Relaxed structures from a DFT study of the reaction N-H* + Ti(OiPr)4 → N-Ti(OiPr)3* + iPrOH (first ligand exchange) on AlN(10-10), with one NH2 on each top Al and one H on each top N

They can include metastable forms, forms that only their symmetry keeps from distorting, and reference structures, such as a clean host or a free molecule. Many lattices were held, and may come from another functional. Learned potentials proposed many of the starting structures, and made any amorphous part.

A slab (48 Al, 12 C, 64 H, 60 N, 4 O and 1 Ti atoms), relaxed in r2SCAN+rVV10 with the first 72 atoms held:
189
Lattice="10.556 0 0 -4.6852 8.7729 0 0 0 35" pbc="T T F"
H 1.182 0.505 6
H 3.919 1.971 6
H 6.657 3.428 6
H -1.161 4.895 6
H 1.577 6.352 6
H 4.315 7.818 6
H 2.739 0.37 6.476
H 5.476 1.83 6.475
H 8.215 3.294 6.476
H 0.396 4.754 6.476
H 3.135 6.218 6.476
H 5.872 7.679 6.476
N 1.778 0.233 6.77
N 4.515 1.695 6.77
N 7.253 3.156 6.771
N -0.566 4.62 6.77
N 2.173 6.081 6.771
N 4.91 7.544 6.77
H 8.093 1.277 7.665
H 0.274 2.738 7.665
H 3.012 4.201 7.665
H 5.75 5.662 7.665
H -2.068 7.125 7.665
H 0.67 8.586 7.665
Al 1.391 0.721 8.49
Al 4.128 2.183 8.49
Al 6.866 3.645 8.49
Al -0.952 5.107 8.49
Al 1.786 6.569 8.49
Al 4.524 8.031 8.49
N 8.298 0.921 8.607
N 0.48 2.384 8.607
N 3.218 3.846 8.607
N 5.956 5.308 8.607
N -1.863 6.77 8.607
N 0.875 8.232 8.607
N 3.023 0.95 9.423
N 5.761 2.412 9.423
N -2.057 3.875 9.423
N 0.681 5.337 9.423
N 3.418 6.799 9.423
N -4.4 8.261 9.423
Al 6.633 0.752 9.457
Al 9.371 2.214 9.457
Al 1.553 3.676 9.457
Al 4.29 5.138 9.457
Al 7.028 6.6 9.457
Al -0.79 8.062 9.457
Al 0.003 0.001 11.213
N 6.924 0.212 11.232
Al 2.741 1.463 11.213
N -0.894 1.674 11.232
Al 5.479 2.925 11.213
N 1.843 3.136 11.232
Al -2.339 4.387 11.213
N 4.581 4.598 11.232
Al 0.398 5.849 11.213
N -3.237 6.06 11.232
Al 3.136 7.311 11.213
N -0.499 7.522 11.232
Al 5.278 0.001 12.131
N 1.648 0.213 12.116
Al 8.016 1.463 12.131
N 4.386 1.676 12.116
Al 0.198 2.925 12.131
N 7.124 3.138 12.116
Al 2.936 4.387 12.131
N -0.694 4.6 12.116
Al 5.673 5.849 12.131
N 2.043 6.062 12.116
Al -2.145 7.311 12.131
N 4.781 7.524 12.116
Al 1.367 0.73 13.903
N 8.295 0.942 13.916
Al 4.107 2.192 13.903
N 0.476 2.407 13.914
Al 6.849 3.66 13.901
N 3.212 3.867 13.916
Al -0.971 5.12 13.912
N 5.953 5.332 13.916
Al 1.762 6.581 13.907
N -1.865 6.792 13.921
Al 4.503 8.042 13.905
N 0.87 8.253 13.918
Al 6.649 0.729 14.809
N 3.014 0.937 14.792
Al -1.169 2.196 14.812
N 5.761 2.405 14.79
Al 1.564 3.659 14.816
N 8.489 3.868 14.809
Al 4.305 5.12 14.809
N 0.675 5.337 14.82
Al -3.51 6.579 14.822
N 3.408 6.793 14.805
Al -0.773 8.038 14.826
N 6.146 8.251 14.806
Al -0.007 0.024 16.582
N 6.926 0.204 16.602
Al 2.718 1.487 16.56
N -0.893 1.677 16.593
Al 5.462 2.958 16.555
N 1.835 3.141 16.596
Al -2.35 4.41 16.59
N 4.587 4.609 16.589
Al 0.389 5.863 16.612
N -3.232 6.063 16.608
Al 3.118 7.319 16.582
N -0.482 7.528 16.625
N 1.664 0.189 17.416
N 4.387 1.678 17.368
N 7.123 3.11 17.429
N -0.687 4.564 17.439
N 4.779 7.514 17.432
Al 5.282 0.035 17.51
Al 8.029 1.435 17.498
Al 0.212 2.903 17.542
Al 2.961 4.345 17.531
Al 5.686 5.838 17.525
N 2.063 6.036 17.467
Al -2.124 7.291 17.557
H 4.159 2.065 18.304
H 1.446 0.529 18.364
H 6.941 3.34 18.412
H -0.909 4.973 18.366
H 2.014 6.343 18.449
H 4.581 7.758 18.408
N 0.551 2.323 19.242
N 3.324 3.677 19.193
N -1.834 6.681 19.243
N 8.323 1.084 19.297
N 5.894 5.549 19.297
N 0.769 8.667 19.352
H 9.292 0.84 19.495
H 1.509 2.368 19.573
H 4.214 3.989 19.575
H -2.684 6.385 19.719
H 0.753 7.719 19.721
H 4.666 0.372 19.783
H 8.185 1.976 19.786
H 6.245 4.724 19.767
H 2.646 3.801 19.933
H 5.264 6.021 19.936
H -1.217 7.118 19.912
H -0.043 2.593 20.016
H 0.949 5.341 20.156
O 2.751 7.261 20.568
H 5.818 8.296 20.555
O 6.552 2.295 20.873
H 3.065 0.278 21.027
Ti 7.013 0.339 20.996
H 3.31 5.371 21.042
H 8.039 4.515 21.114
C 1.179 5.536 21.21
C 2.581 6.118 21.39
H 3.917 1.774 21.466
H 0.431 6.232 21.604
C 5.856 8.189 21.644
H 5.545 4.793 21.683
H -1.64 3.141 21.823
H 1.07 4.589 21.754
C 3.423 0.885 21.866
H 5.397 7.234 21.907
H -3.645 8.157 21.929
H -0.286 1.511 21.971
C 8.071 3.822 21.963
O 8.455 0.579 22.089
C 6.769 3.032 22.066
O 5.66 0.001 22.171
C 9.832 0.566 22.35
H 2.539 1.2 22.431
H 4.65 3.434 22.373
C 5.604 3.964 22.392
C 4.393 0.112 22.762
H 6.872 2.333 22.912
H -2.295 4.409 22.869
C 2.853 6.34 22.877
H -0.685 7.86 22.904
H 3.86 6.721 23.045
H 2.143 7.05 23.305
H 5.732 4.396 23.39
H 2.764 5.383 23.403
C 10.048 0.527 23.856
H 4.845 1.797 24.041
H 0.557 0.594 24.098
C 4.529 0.755 24.136
H 9.525 1.36 24.333
H 4.97 8.367 24.271
H 5.276 0.222 24.728
H 3.575 0.729 24.671

A slab (48 Al, 12 C, 64 H, 60 N, 4 O and 1 Ti atoms), relaxed in r2SCAN+rVV10 with the first 72 atoms held:
189
Lattice="10.556 0 0 -4.6852 8.7729 0 0 0 35" pbc="T T F"
H 1.182 0.505 6
H 3.92 1.971 6
H 6.657 3.428 6
H -1.161 4.895 6
H 1.577 6.352 6
H 4.315 7.818 6
H 2.739 0.37 6.476
H 5.476 1.83 6.475
H 8.215 3.294 6.476
H 0.396 4.754 6.476
H 3.135 6.218 6.476
H 5.872 7.679 6.476
N 1.778 0.233 6.77
N 4.515 1.695 6.77
N 7.253 3.156 6.77
N -0.566 4.62 6.77
N 2.173 6.081 6.771
N 4.91 7.544 6.77
H 8.093 1.277 7.665
H 0.274 2.738 7.665
H 3.012 4.201 7.665
H 5.75 5.662 7.665
H -2.068 7.125 7.665
H 0.67 8.586 7.665
Al 1.391 0.721 8.49
Al 4.128 2.183 8.49
Al 6.866 3.645 8.49
Al -0.952 5.107 8.49
Al 1.786 6.569 8.49
Al 4.524 8.031 8.49
N 8.298 0.921 8.608
N 0.48 2.384 8.607
N 3.218 3.846 8.607
N 5.956 5.308 8.607
N -1.863 6.77 8.607
N 0.875 8.232 8.607
N 3.023 0.95 9.423
N 5.761 2.412 9.423
N -2.057 3.875 9.423
N 0.681 5.337 9.423
N 3.418 6.799 9.423
N -4.4 8.261 9.423
Al 6.633 0.752 9.457
Al 9.371 2.214 9.457
Al 1.553 3.676 9.457
Al 4.29 5.138 9.457
Al 7.028 6.6 9.457
Al -0.79 8.062 9.457
Al 0.003 0.001 11.213
N 6.924 0.212 11.232
Al 2.741 1.463 11.213
N -0.894 1.674 11.232
Al 5.479 2.925 11.213
N 1.844 3.136 11.232
Al -2.339 4.387 11.213
N 4.581 4.598 11.232
Al 0.398 5.849 11.213
N -3.237 6.06 11.232
Al 3.136 7.311 11.213
N -0.499 7.522 11.232
Al 5.278 0.001 12.131
N 1.648 0.214 12.116
Al 8.016 1.463 12.131
N 4.386 1.676 12.116
Al 0.198 2.925 12.131
N 7.124 3.138 12.116
Al 2.936 4.387 12.131
N -0.694 4.6 12.116
Al 5.673 5.849 12.131
N 2.043 6.062 12.116
Al -2.145 7.311 12.131
N 4.781 7.524 12.116
Al 1.369 0.733 13.905
N 8.296 0.945 13.918
Al 4.106 2.194 13.906
N 0.476 2.406 13.918
Al 6.844 3.656 13.905
N 3.215 3.868 13.919
Al -0.974 5.118 13.904
N 5.952 5.33 13.918
Al 1.765 6.58 13.904
N -1.867 6.793 13.918
Al 4.503 8.043 13.905
N 0.873 8.255 13.917
Al 6.651 0.733 14.818
N 3.014 0.943 14.804
Al -1.168 2.194 14.82
N 5.752 2.405 14.804
Al 1.57 3.655 14.818
N -2.066 3.867 14.801
Al 4.308 5.118 14.819
N 0.673 5.327 14.798
Al -3.513 6.581 14.819
N 3.412 6.791 14.8
Al -0.773 8.044 14.815
N -4.408 8.255 14.805
Al 10.541 0.023 16.581
N 6.935 0.22 16.603
Al 2.726 1.481 16.582
N -0.886 1.684 16.611
Al 5.46 2.943 16.58
N 1.851 3.14 16.606
Al 8.197 4.407 16.575
N 4.589 4.605 16.609
Al 0.381 5.87 16.569
N -3.233 6.067 16.606
Al 3.12 7.332 16.573
N -0.49 7.53 16.598
N 1.651 0.19 17.432
N 4.392 1.647 17.43
N 7.126 3.116 17.425
N -0.693 4.581 17.42
N 2.045 6.04 17.414
N 4.784 7.5 17.427
Al 8.033 1.453 17.538
Al 0.22 2.921 17.537
Al 2.953 4.378 17.532
Al 5.692 5.837 17.541
Al -2.12 7.297 17.527
Al 0.617 8.757 17.534
H 1.46 0.512 18.39
H 4.179 2 18.375
H 6.921 3.477 18.367
H -0.9 4.943 18.362
H 1.835 6.391 18.359
H 4.572 7.866 18.366
N 3.332 3.895 19.247
N -1.744 6.796 19.245
N 1.007 8.243 19.246
N 8.426 0.958 19.259
N 0.55 2.465 19.276
N 6.078 5.338 19.264
H 9.378 1.183 19.543
H -0.78 6.97 19.526
H 1.979 8.367 19.519
H 1.509 2.458 19.611
H 4.277 4.052 19.581
H 7.029 5.542 19.566
H 7.812 1.205 20.026
H -0.028 2.847 20.015
H 2.688 4.08 20.004
H 5.456 5.604 20.018
H -2.335 7.173 19.981
H 0.433 8.592 20.008
H 5.463 2.331 20.69
H 5.515 8.031 20.781
H 1.096 6.045 20.974
O 4.061 1.069 21.435
H -1.257 5.434 21.419
O -3.196 8.444 21.51
H 0.999 4.395 21.642
C 5.115 1.984 21.677
H 6.582 0.397 21.843
H -0.413 1.483 21.84
C 5.992 8.173 21.762
C 0.842 5.457 21.862
H 3.779 3.661 21.95
H 6.406 6.079 22.084
C -0.603 5.699 22.264
C 6.263 1.287 22.392
Ti -1.627 8.658 22.384
C 10.037 0.588 22.457
H 7.118 1.963 22.495
C 4.606 3.174 22.472
O -0.786 7.08 22.53
H 8.973 0.404 22.627
H 5.406 3.906 22.617
C 5.863 6.893 22.572
H 1.514 5.744 22.678
H 4.813 6.599 22.675
H -0.898 3.823 23.295
H -0.03 0.766 23.42
H 5.95 0.975 23.396
H 4.249 2.843 23.453
C -1.006 4.895 23.489
H 6.282 7.037 23.575
H -2.048 5.096 23.756
O 2.768 0.555 24.021
H -0.373 5.159 24.342
C 2.933 0.578 25.422
H -0.213 7.835 25.393
H 3.634 1.396 25.653
H 1.184 1.817 25.685
H -1.843 7.214 25.68
H 0.883 0.077 25.857
C -1.158 8.038 25.901
C 1.593 0.881 26.072
H -0.98 8.066 26.979
H 1.701 0.968 27.156

A slab (48 Al, 9 C, 56 H, 60 N, 3 O and 1 Ti atoms), relaxed in r2SCAN+rVV10 with the first 72 atoms held:
177
Lattice="10.556 0 0 -4.6852 8.7729 0 0 0 35" pbc="T T F"
H 1.182 0.505 6
H 3.919 1.971 6
H 6.657 3.428 6
H -1.161 4.895 6
H 1.577 6.352 6
H 4.315 7.818 6
H 2.739 0.37 6.476
H 5.476 1.83 6.475
H 8.215 3.294 6.476
H 0.396 4.754 6.475
H 3.135 6.218 6.476
H 5.872 7.679 6.476
N 1.778 0.233 6.77
N 4.515 1.695 6.77
N 7.253 3.156 6.771
N -0.566 4.62 6.77
N 2.173 6.081 6.771
N 4.91 7.544 6.77
H 8.093 1.277 7.665
H 0.274 2.738 7.665
H 3.012 4.201 7.665
H 5.75 5.662 7.665
H -2.068 7.125 7.665
H 0.67 8.586 7.665
Al 1.391 0.721 8.49
Al 4.128 2.183 8.49
Al 6.866 3.645 8.49
Al -0.952 5.107 8.49
Al 1.786 6.569 8.49
Al 4.524 8.031 8.49
N 8.298 0.921 8.607
N 0.48 2.384 8.607
N 3.218 3.846 8.607
N 5.956 5.308 8.607
N -1.863 6.77 8.607
N 0.875 8.232 8.607
N 3.023 0.95 9.423
N 5.761 2.412 9.423
N -2.057 3.875 9.423
N 0.681 5.337 9.423
N 3.418 6.799 9.423
N -4.4 8.261 9.423
Al 6.633 0.752 9.457
Al 9.371 2.214 9.457
Al 1.553 3.676 9.457
Al 4.29 5.138 9.457
Al 7.028 6.6 9.457
Al -0.79 8.062 9.457
Al 0.003 0.001 11.213
N 6.924 0.212 11.232
Al 2.741 1.463 11.213
N -0.894 1.674 11.232
Al 5.479 2.925 11.213
N 1.843 3.136 11.232
Al -2.339 4.387 11.213
N 4.581 4.598 11.232
Al 0.398 5.849 11.213
N -3.237 6.06 11.232
Al 3.136 7.311 11.213
N -0.499 7.522 11.232
Al 5.278 0.001 12.131
N 1.648 0.213 12.116
Al 8.016 1.463 12.131
N 4.386 1.676 12.116
Al 0.198 2.925 12.131
N 7.124 3.138 12.116
Al 2.936 4.387 12.131
N -0.694 4.6 12.116
Al 5.673 5.849 12.131
N 2.043 6.062 12.116
Al -2.145 7.311 12.131
N 4.781 7.524 12.116
Al 1.368 0.73 13.909
N 8.297 0.945 13.915
Al 4.104 2.192 13.903
N 0.477 2.404 13.918
Al 6.844 3.657 13.902
N 3.213 3.868 13.917
Al -0.973 5.12 13.902
N 5.953 5.332 13.918
Al 1.766 6.579 13.905
N -1.866 6.794 13.919
Al 4.503 8.044 13.906
N 0.872 8.252 13.917
Al 6.65 0.731 14.809
N 3.015 0.94 14.805
Al -1.167 2.192 14.818
N 5.752 2.402 14.793
Al 1.569 3.652 14.819
N -2.063 3.866 14.796
Al 4.305 5.119 14.814
N 0.673 5.326 14.802
Al -3.512 6.586 14.818
N 3.414 6.793 14.803
Al -0.771 8.041 14.822
N 6.143 8.256 14.816
Al 10.542 0.017 16.6
N 6.943 0.218 16.591
Al 2.731 1.475 16.584
N -0.894 1.677 16.613
Al 5.455 2.944 16.564
N 1.848 3.133 16.605
Al 8.195 4.417 16.563
N 4.583 4.602 16.596
Al 0.387 5.87 16.575
N -3.228 6.075 16.604
Al 3.122 7.328 16.58
N -0.483 7.528 16.611
N 1.658 0.183 17.441
N 4.403 1.645 17.421
N 7.12 3.13 17.401
N -0.694 4.575 17.414
N 2.051 6.03 17.415
Al 8.012 1.467 17.507
Al 0.217 2.908 17.534
Al 2.954 4.368 17.534
Al 5.694 5.822 17.529
Al -2.113 7.297 17.545
N 4.779 7.5 17.455
Al 0.641 8.759 17.543
H 6.887 3.503 18.335
H 1.454 0.563 18.378
H 4.195 1.993 18.368
H -0.894 4.872 18.374
H 1.867 6.415 18.354
H 4.605 7.715 18.447
N 3.309 3.847 19.243
N 6.052 5.28 19.238
N 8.169 1.142 19.328
N 0.569 2.421 19.251
N -1.815 6.812 19.282
N 1.04 8.279 19.251
H 9.105 0.872 19.621
H 1.508 2.575 19.607
H 4.265 3.982 19.559
H 6.98 5.541 19.567
H -0.917 6.522 19.643
H 0.18 7.995 19.724
H 7.959 1.982 19.866
H -0.084 2.526 20.016
H 2.707 4.145 20.001
H 5.392 5.556 19.957
H -2.329 7.218 20.053
H -4.167 8.042 20.321
H 5.596 2.574 20.559
H 0.816 5.676 20.627
O 3.899 7.581 20.724
Ti 2.244 8.483 20.729
H 4.006 0.815 21.266
H 0.036 0.573 21.417
C 6.109 8.272 21.354
C 5.622 2.215 21.603
O 6.63 1.222 21.709
C 0.925 5.951 21.701
C 4.875 7.469 21.746
H 2.967 5.251 21.832
H 5.161 6.406 21.822
O 1.296 7.297 21.797
H 3.489 2.394 21.886
C 4.264 1.626 21.954
H -1.172 6.419 21.988
H -3.6 8.051 22.013
H 6.942 3.82 22.209
H 1.744 3.998 22.173
H -0.768 4.711 22.265
C 2 5.055 22.303
H 5.217 4.162 22.444
C -0.416 5.74 22.392
C 5.984 3.384 22.504
H 4.284 1.221 22.97
H 8.74 0.198 23.069
C 4.344 7.914 23.102
H 2.093 5.254 23.375
H 3.466 7.334 23.39
H 6.057 3.047 23.542
H -0.316 5.945 23.462
H 5.113 7.796 23.87

A slab (48 Al, 9 C, 56 H, 60 N, 3 O and 1 Ti atoms), relaxed in r2SCAN+rVV10 with the first 72 atoms held:
177
Lattice="10.556 0 0 -4.6852 8.7729 0 0 0 35" pbc="T T F"
H 1.182 0.505 6
H 3.919 1.971 6
H 6.657 3.428 6
H -1.161 4.895 6
H 1.577 6.352 6
H 4.315 7.818 6
H 2.739 0.37 6.476
H 5.476 1.83 6.475
H 8.215 3.294 6.476
H 0.396 4.754 6.475
H 3.135 6.218 6.476
H 5.872 7.679 6.476
N 1.778 0.233 6.77
N 4.515 1.695 6.77
N 7.253 3.156 6.771
N -0.566 4.62 6.77
N 2.173 6.081 6.771
N 4.91 7.544 6.77
H 8.093 1.277 7.665
H 0.274 2.738 7.665
H 3.012 4.201 7.665
H 5.75 5.662 7.665
H -2.068 7.125 7.665
H 0.67 8.586 7.665
Al 1.391 0.721 8.49
Al 4.128 2.183 8.49
Al 6.866 3.645 8.49
Al -0.952 5.107 8.49
Al 1.786 6.569 8.49
Al 4.524 8.031 8.49
N 8.298 0.921 8.607
N 0.48 2.384 8.607
N 3.218 3.846 8.607
N 5.956 5.308 8.607
N -1.863 6.77 8.607
N 0.875 8.232 8.607
N 3.023 0.95 9.423
N 5.761 2.412 9.423
N -2.057 3.875 9.423
N 0.681 5.337 9.423
N 3.418 6.799 9.423
N -4.4 8.261 9.423
Al 6.633 0.752 9.457
Al 9.371 2.214 9.457
Al 1.553 3.676 9.457
Al 4.29 5.138 9.457
Al 7.028 6.6 9.457
Al -0.79 8.062 9.457
Al 0.003 0.001 11.213
N 6.924 0.212 11.232
Al 2.741 1.463 11.213
N -0.894 1.674 11.232
Al 5.479 2.925 11.213
N 1.843 3.136 11.232
Al -2.339 4.387 11.213
N 4.581 4.598 11.232
Al 0.398 5.849 11.213
N -3.237 6.06 11.232
Al 3.136 7.311 11.213
N -0.499 7.522 11.232
Al 5.278 0.001 12.131
N 1.648 0.213 12.116
Al 8.016 1.463 12.131
N 4.386 1.676 12.116
Al 0.198 2.925 12.131
N 7.124 3.138 12.116
Al 2.936 4.387 12.131
N -0.694 4.6 12.116
Al 5.673 5.849 12.131
N 2.043 6.062 12.116
Al -2.145 7.311 12.131
N 4.781 7.524 12.116
Al 1.368 0.73 13.908
N 8.296 0.944 13.916
Al 4.104 2.192 13.903
N 0.478 2.405 13.918
Al 6.845 3.657 13.901
N 3.212 3.867 13.917
Al -0.972 5.12 13.903
N 5.953 5.332 13.917
Al 1.765 6.579 13.906
N -1.864 6.794 13.919
Al 4.503 8.043 13.906
N 0.871 8.252 13.918
Al 6.65 0.73 14.81
N 3.015 0.939 14.805
Al -1.166 2.192 14.816
N 5.753 2.402 14.792
Al 1.569 3.653 14.821
N -2.063 3.865 14.795
Al 4.304 5.118 14.812
N 0.674 5.328 14.804
Al -3.511 6.585 14.816
N 3.413 6.792 14.805
Al -0.77 8.041 14.826
N 6.144 8.255 14.815
Al 10.543 0.017 16.598
N 6.941 0.215 16.593
Al 2.728 1.476 16.583
N -0.891 1.676 16.609
Al 5.455 2.945 16.561
N 1.846 3.134 16.608
Al -2.358 4.414 16.563
N 4.582 4.602 16.594
Al 0.387 5.868 16.58
N -3.227 6.073 16.599
Al 3.121 7.326 16.582
N -0.481 7.529 16.617
N 1.659 0.18 17.441
N 4.399 1.651 17.414
N 7.122 3.125 17.4
N -0.693 4.572 17.415
N 2.051 6.031 17.427
Al 8.016 1.463 17.502
Al 0.215 2.907 17.538
Al 2.956 4.365 17.539
Al 5.695 5.823 17.519
Al -2.115 7.293 17.545
N 4.78 7.499 17.453
Al 0.637 8.768 17.548
H 6.888 3.497 18.334
H 1.452 0.562 18.377
H 4.196 1.995 18.364
H -0.909 4.893 18.367
H 1.872 6.405 18.37
H 4.606 7.712 18.444
N 3.318 3.841 19.248
N 6.057 5.281 19.224
N 8.201 1.133 19.319
N 0.577 2.406 19.252
N -1.78 6.748 19.262
N 1.018 8.359 19.278
H 9.135 0.837 19.595
H 1.514 2.583 19.601
H 4.28 3.964 19.553
H 6.998 5.486 19.555
H -0.825 6.646 19.582
H 8.044 1.992 19.843
H 0.156 8.159 19.789
H -0.073 2.508 20.02
H 2.731 4.145 20.015
H 5.41 5.554 19.954
H -2.315 7.091 20.05
H -4.176 7.86 20.303
H 5.952 2.712 20.555
H 0.761 5.742 20.677
O 3.872 7.565 20.721
Ti 2.252 8.523 20.745
C 6.122 8.112 21.335
H 0.115 0.424 21.395
H 8.074 3.579 21.464
C 6.182 2.529 21.62
C 0.915 6.017 21.744
C 4.843 7.392 21.739
O 6.777 1.255 21.756
H 2.961 5.338 21.797
H 5.056 6.31 21.818
O 1.29 7.365 21.824
H 4.19 1.809 22.028
H 6.737 4.588 22.027
H -3.599 7.841 21.991
C 7.172 3.585 22.086
H -1.187 6.431 22.065
H 1.77 4.063 22.157
H 4.404 3.548 22.314
C 2.015 5.121 22.298
C 4.882 2.568 22.404
H -0.709 4.766 22.453
C -0.393 5.812 22.492
H 8.843 0.178 23.071
H 7.469 3.388 23.121
C 4.36 7.874 23.1
H 2.144 5.301 23.37
H 3.44 7.368 23.396
H 5.077 2.367 23.461
H -0.263 6.1 23.539
H 5.126 7.689 23.859

A slab (48 Al, 9 C, 56 H, 60 N, 3 O and 1 Ti atoms), relaxed in r2SCAN+rVV10 with the first 72 atoms held:
177
Lattice="10.556 0 0 -4.6852 8.7729 0 0 0 35" pbc="T T F"
H 1.182 0.505 6
H 3.919 1.971 6
H 6.657 3.428 6
H -1.161 4.895 6
H 1.577 6.352 6
H 4.315 7.818 6
H 2.739 0.37 6.476
H 5.476 1.83 6.475
H 8.215 3.294 6.476
H 0.396 4.754 6.475
H 3.135 6.218 6.476
H 5.872 7.679 6.476
N 1.778 0.233 6.77
N 4.515 1.695 6.77
N 7.253 3.156 6.771
N -0.566 4.62 6.77
N 2.173 6.081 6.771
N 4.91 7.544 6.77
H 8.093 1.277 7.665
H 0.274 2.738 7.665
H 3.012 4.201 7.665
H 5.75 5.662 7.665
H -2.068 7.125 7.665
H 0.67 8.586 7.665
Al 1.391 0.721 8.49
Al 4.128 2.183 8.49
Al 6.866 3.645 8.49
Al -0.952 5.107 8.49
Al 1.786 6.569 8.49
Al 4.524 8.031 8.49
N 8.298 0.921 8.607
N 0.48 2.384 8.607
N 3.218 3.846 8.607
N 5.956 5.308 8.607
N -1.863 6.77 8.607
N 0.875 8.232 8.607
N 3.023 0.95 9.423
N 5.761 2.412 9.423
N -2.057 3.875 9.423
N 0.681 5.337 9.423
N 3.418 6.799 9.423
N -4.4 8.261 9.423
Al 6.633 0.752 9.457
Al 9.371 2.214 9.457
Al 1.553 3.676 9.457
Al 4.29 5.138 9.457
Al 7.028 6.6 9.457
Al -0.79 8.062 9.457
Al 0.003 0.001 11.213
N 6.924 0.212 11.232
Al 2.741 1.463 11.213
N -0.894 1.674 11.232
Al 5.479 2.925 11.213
N 1.843 3.136 11.232
Al -2.339 4.387 11.213
N 4.581 4.598 11.232
Al 0.398 5.849 11.213
N -3.237 6.06 11.232
Al 3.136 7.311 11.213
N -0.499 7.522 11.232
Al 5.278 0.001 12.131
N 1.648 0.213 12.116
Al 8.016 1.463 12.131
N 4.386 1.676 12.116
Al 0.198 2.925 12.131
N 7.124 3.138 12.116
Al 2.936 4.387 12.131
N -0.694 4.6 12.116
Al 5.673 5.849 12.131
N 2.043 6.062 12.116
Al -2.145 7.311 12.131
N 4.781 7.524 12.116
Al 1.37 0.732 13.903
N 8.292 0.945 13.917
Al 4.109 2.197 13.903
N 0.476 2.406 13.916
Al 6.846 3.657 13.909
N 3.217 3.87 13.917
Al -0.975 5.119 13.905
N 5.952 5.33 13.922
Al 1.765 6.579 13.905
N -1.869 6.791 13.917
Al 4.501 8.043 13.902
N 0.874 8.254 13.916
Al 6.646 0.733 14.82
N 3.02 0.942 14.795
Al -1.172 2.198 14.813
N 5.752 2.406 14.807
Al 1.571 3.657 14.813
N -2.064 3.874 14.815
Al 4.307 5.117 14.825
N 0.669 5.326 14.801
Al -3.511 6.577 14.823
N 3.412 6.791 14.799
Al -0.771 8.041 14.808
N -4.406 8.25 14.796
Al 10.538 0.025 16.563
N 6.922 0.221 16.607
Al 2.735 1.488 16.567
N -0.895 1.681 16.593
Al 5.465 2.938 16.586
N 1.858 3.142 16.594
Al -2.353 4.407 16.598
N 4.591 4.598 16.616
Al 0.385 5.863 16.577
N -3.228 6.067 16.626
Al 3.115 7.336 16.572
N -0.498 7.519 16.59
N 1.651 0.206 17.401
N 4.397 1.637 17.435
N 7.127 3.117 17.431
N 2.056 6.028 17.404
N 4.784 7.508 17.411
Al 8.033 1.454 17.531
Al 0.226 2.892 17.515
Al 2.955 4.371 17.54
N -0.681 4.574 17.452
Al 5.682 5.841 17.546
Al -2.128 7.328 17.505
Al 0.604 8.728 17.549
H 1.421 0.572 18.338
H 1.851 6.406 18.341
H 4.178 1.962 18.386
H 6.927 3.475 18.377
H -0.751 4.825 18.447
H 4.576 7.862 18.355
N 8.395 0.969 19.247
N 0.591 2.326 19.218
N 0.949 8.147 19.244
N 3.237 3.882 19.279
N 5.992 5.351 19.284
N -1.806 7.102 19.314
H 1.543 2.553 19.507
H 1.909 8.385 19.512
H 9.35 1.084 19.574
H 4.173 3.854 19.664
H 6.801 5.767 19.729
H -1.819 6.157 19.693
H 5.229 5.439 19.946
H -2.455 7.636 19.887
H 7.776 1.186 20.018
H -0.011 2.684 19.95
H 2.611 4.214 20.006
H 2.827 0.844 20.612
O -0.247 5.382 20.671
Ti 0.15 7.243 20.728
H 3.446 7.633 20.769
H -1.664 3.143 21.115
H 7.892 4.562 21.455
C 2.92 0.58 21.682
O 1.689 7.161 21.701
H -3.6 8.199 21.708
H 0.894 3.251 21.774
C -1.821 3.968 21.82
H 3.672 5.377 21.789
C 3.061 7.456 21.789
O -0.968 8.195 21.813
C -0.566 4.819 21.945
H 4.587 1.916 21.96
H 0.866 1.136 22.108
C 1.533 0.279 22.231
H 7.352 0.772 22.188
H 3.009 2.656 22.3
C 3.598 1.739 22.392
C 3.817 6.28 22.39
H 4.889 6.497 22.436
C 0.622 4.04 22.478
H 8.998 0.251 22.613
H 1.477 4.706 22.602
C 3.259 8.726 22.605
H -0.784 5.638 22.655
H 8.456 3.539 22.787
H 1.597 0.028 23.294
H 0.394 3.577 23.443
H 3.463 6.077 23.405
H 3.722 1.505 23.454
H 2.93 8.566 23.636
